Computed values

DFT-r2SCAN run on Cl at the Σ27 (115)[1-10] symmetric tilt grain boundary in fcc Cu, substituting for Cu 2.0 Å from the boundary plane, one solute atom per 1.00 nm² (remark: this method missed its lab check) finished: energy change on moving the solute from a substitutional site in bulk Cu to the segregation site = -0.49 eV